First-principles data

Compound & Space group & System & Theory & Result \\
\hline
Mg₄Zn₃O₇ & Imm2 & - & PBEsol & E_f -2.17 eV/atom \\
CrB-type YSi & Cmcm & (001) surface, 22.8 Å film & HSE06 & electron work function 3.11 eV \\
ordered NpAs₀.₇₅P₀.₂₅ & Im3̄m & - & OFR2 & net magnetization 1.95 μ_B/atom \\
Nb₂V₃Al & R3̄m & Al_Nb×, relative to the pure elements, supercell of 24 atoms & vdW-DF2 & E_f 0.42 eV \\